Calculated properties

| formula | space group | functional | B0 [GPa] |
|---|---|---|---|
| V6MoSe14 | R3 | r2SCAN+D4 | 40 |